- tetragonal Rb3Cd2Cl2F5 (space group I4/mmm): r2SCAN valence-band separation E_v1 − E_v2 0.18 eV
- Y3ONTe2 (space group Pnma): r2SCAN valence-band separation E_v1 − E_v2 0.00 eV
- rhombohedral Li2CdZnF6 (space group R3): r2SCAN valence-band separation E_v1 − E_v2 0.00 eV
- monoclinic SrGa4O7 (space group C2/c): r2SCAN valence-band separation E_v1 − E_v2 0.44 eV
- monoclinic Cs4V2S7 (space group C2/m): r2SCAN+rVV10 valence-band separation E_v1 − E_v2 0.19 eV
- orthorhombic Ba2HoInS5 (space group Cmc2_1): r2SCAN+rVV10 valence-band separation E_v1 − E_v2 0.00 eV
- tetragonal CsNpF8 (space group P4/nmm): r2SCAN valence-band separation E_v1 − E_v2 0.00 eV
- SrAl2O(BO3)2 (space group R32): r2SCAN valence-band separation E_v1 − E_v2 0.00 eV
- AuScTe2 (space group P-421m): r2SCAN+rVV10 valence-band separation E_v1 − E_v2 0.00 eV
- GeSiS4 (space group I-4): r2SCAN valence-band separation E_v1 − E_v2 0.19 eV
- cubic Ca4As2Te (space group Fd-3m): r2SCAN+rVV10 valence-band separation E_v1 − E_v2 0.00 eV
- trigonal SNGS (Sr3Ga3NbSi2O14) (space group P321): r2SCAN valence-band separation E_v1 − E_v2 0.00 eV
- orthorhombic CsGeON (space group Pca2_1): r2SCAN valence-band separation E_v1 − E_v2 0.05 eV
- Ba2HfF8 (space group Pnma): r2SCAN valence-band separation E_v1 − E_v2 0.00 eV
- monoclinic Cu2GeO3 (space group Cc): r2SCAN valence-band separation E_v1 − E_v2 0.07 eV
- LiPbBiF8 (space group I-4): r2SCAN valence-band separation E_v1 − E_v2 1.11 eV
- SnTeO4 (space group Pnc2): r2SCAN valence-band separation E_v1 − E_v2 0.74 eV
- La2WC3 (space group Cmce): r2SCAN valence-band separation E_v1 − E_v2 0.00 eV
- monoclinic Li4BiRhO6 (space group C2): r2SCAN valence-band separation E_v1 − E_v2 0.03 eV
- monoclinic Bi3InMo2O12 (space group C2/c): r2SCAN valence-band separation E_v1 − E_v2 0.00 eV
- rhombohedral ordered Ba0.5Ca0.5S (space group R-3m): r2SCAN+rVV10 valence-band separation E_v1 − E_v2 0.03 eV
- monoclinic CsAtBr4 (space group C2/c): r2SCAN+rVV10 valence-band separation E_v1 − E_v2 0.06 eV
- tetragonal CaAg2F8 (space group I422): r2SCAN valence-band separation E_v1 − E_v2 0.09 eV
- triclinic C12H9NO4S2 (space group P-1): r2SCAN+rVV10 valence-band separation E_v1 − E_v2 0.04 eV